Crystal  System  Functional  Remark  Nuclear quadrupole coupling constant C_Q of ¹⁷O [MHz]
amorphous InGaZnO4 of low density (5.53 g/cm³)  O atom (bonded to 1 In and 2 Ga; to 1 In, 2 Ga and 1 Zn without the defect; 2.85 Å from the defect) at interstitial H (charge -1; as a hydroxyl; nearest metals Ga at 2.4 Å, Zn at 2.5 Å, Ga at 2.7 Å, In at 2.9 Å and Zn at 3.0 Å)  LAK on r2SCAN geometries  such values missed their lab check; a learned potential made the glass; metals trap two of the electrons, and in HSE06 such forms are almost never as stable as charge +1; includes a lasting rearrangement of the glass; the sign means little, as η is near 1  4.18